Simulation summary

PBEsol gives Ta substituting for Hf (next to 6 Fe, 6 Hf and 2 Rh) in Hf6Fe5Rh (C2/m) (1 in 12) a DOS within ~0.4 eV of E_F of 0.673 states/eV per atom, a near-E_F spin polarization of 30.25 %, a total magnetic moment per cell of 2.842 μB and a largest on-site spin moment of 0.509 μB.

r²SCAN predicts that MgYAu2Zn2 (P-3m1) has an average volume per atom of 18.9 Å3/atom.